Computed values

When adsorbed Mo(CH2CHCHCH2)2 on Mo(110) is calculated with rev-vdW-DF2, the shortest bond from adsorbate Mo to surface Mo is 2.41 Å, the shortest bond from adsorbate C to surface Mo is 2.16 Å, the shortest bond from adsorbate H to surface Mo is 2.11 Å, the longest Mo-C bond length within the adsorbate is 2.49 Å, the longest C-C bond length within the adsorbate is 1.49 Å and the C-H bond length within the adsorbate is 1.14 Å.
When the (CH3)3CN(ads) layer on hex-MoSi2(10-11) (Si-term.) (1.78 nm² cell) is calculated with rev-vdW-DF2 (remark: not checked against measurements), the mean formation energy per adsorbate (3.9 per nm², against CH4(g), NH3(g) and H2(g)) is 2.27 eV.
We ran PBEsol on HSE06 geometries on the complex formed by a vacant Al site and substitutional Si on the Al site in alpha-aluminium oxide (charge 0, spin 1, about C1 symmetry, nucleus: Al with 6 O at 1.82 to 2.00 Å, 1.94 Å from the atom with the most spin) and found that its quadrupole coupling eQVzz/h of ²⁷Al is 3.43 MHz and its net spin on the atom (in its Voronoi cell) is -0.003 electrons.
We ran r²SCAN on the complex formed by an interstitial H atom and substitutional S in Si (elemental silicon) (charge +1, C3v symmetry, atom: the defect's S, with 3 Si as neighbours) and found that its on-site force constant (stiffest axis, with all other atoms held) is 8.87 eV/Å², its on-site force constant (middle axis, with all other atoms held) is 8.76 eV/Å² and its on-site force constant (softest axis, with all other atoms held) is 5.26 eV/Å².
We ran DD-RSH-CAM on an interstitial H atom in wurtzite cadmium(II) selenide (P6_3mc) (remark: spin-orbit coupling matters here, and is left out; a charge may not be stable; this method missed its lab check) and found that its transition level above valence band (+1/-1) is 2.02 eV and its transition level below conduction band (+1/-1) is 0.08 eV.
We ran RPBE//rev-vdW-DF2 on the reaction Al(CH3CH(CH2)CH3)2(EtCp)* → Al(CH3CH(CH2)CH3)2* + (EtCp)* on Al/Co-terminated CoAl(110) (remark: this method puts whole depositions too far uphill; the program warned about an electronic state) and found that its reaction energy (each species adsorbed separately) is -0.35 eV.
When the reaction Hf(NMe2)4 → HfC8H24N4(H)* (in which the surface's O-H bond parts, with what it took from the surface in brackets; Hf(NMe2)4 = tetrakis(dimethylamido)hafnium) at a full inhibitor layer of benzenethiol (bound by PhSH + OH* → C6H5S* + H2O; 4.2 per nm²) on amorphous HfO2 with 6.7 OH per nm² (1.19 nm² cell, gas at 10 Pa) is calculated with transition-state theory on HSE06-D3(BJ)//r2SCAN+rVV10 (remark: not checked against measurements; an unconfirmed saddle; one patch of a glass that a learned potential made; other bonds change too; with estimated vibrations), the Arrhenius activation energy of the reaction from the adsorbed state (250 °C) is 2.52 eV, the log10 of the rate constant of the reaction from the adsorbed state in s⁻¹ (250 °C) is -14.4 and the log10 of the forward rate per site in s⁻¹, ignoring the reverse reaction (250 °C) is -22.5.
When the gas-phase dissociative ionization e⁻ + CrO2HEt → CrO2H⁺ (rearranged) + C2H5 + 2 e⁻ is calculated with CCSD(T)//ωB97X-D3(BJ) (remark: not checked against measurements; some of this molecule's thresholds have a large triples correction; spin-contaminated), the thermochemical threshold energy at 0 K is 10.30 eV.
When an O vacancy near the interface of amorphous HfO2 on amorphous In3GaZn2O8 (0.0 Å into the amorphous HfO2 from interface 2, total charge 0, reaction: the O vacancy + H2 → 2 H on its cations) is calculated with r²SCAN (remark: one path at one site in one model; may include a change elsewhere in the stack; an end point may not be fully relaxed; not checked against measurements), the reverse barrier is 0.67 eV.
We ran rev-vdW-DF2 on the reaction IrCp(CO)2(g) + 5/8 N2H4(g) → Ir(s) + 3/4 CpH(g) + 5/4 HCN(g) + 2 CO(g) + 7/8 H2(g) (remark: this method missed its lab check, putting depositions too far uphill) and found that its electronic reaction energy is 2.50 eV, its reaction free energy with each gas at 1 bar (200 °C) is -0.16 eV, its reaction free energy with each gas at 1 bar (300 °C) is -0.63 eV and its reaction free energy with each gas at 1 bar (400 °C) is -1.09 eV.
When the complex formed by an interstitial F atom and an interstitial F atom in bixbyite indium sesquioxide (charge -1, spin 1/2, about C1 symmetry, nucleus: In with 1 F at 2.16 Å and 6 O at 2.16 to 2.26 Å, 2.16 Å from the atom with the most spin) is calculated with r2SCAN on HSE06 geometries, the quadrupole coupling eQVzz/h of ¹¹⁵In is -106 MHz and the net spin on the atom (in its Voronoi cell) is -0.005 electrons.
When Al0.83Sc0.17N (wurtzite), Ga content 33.3% of cation sites (stress-free, one quasi-random Al24Ga16Sc8N48 cell) is calculated with r²SCAN, the static permittivity perpendicular to c (at fixed strain) is 9.27 and the static permittivity along c (at fixed strain) is 11.14.